Calculated properties

Ti<sub>4</sub>MnCo<sub>5</sub> (110) surface [P4/mmm, no. 123], 8.3 Å slab | SevenNet-0 (machine-learned potential) | surface energy: 1.4 J/m²
Ta<sub>2</sub>NbO<sub>6</sub> [P4<sub>2</sub>/mnm, no. 136], neutral Nb vacancy, supercell size: 36 atoms | r²SCAN+SOC | density of states within about 0.4 eV of the Fermi level: 0.178 states/eV per atom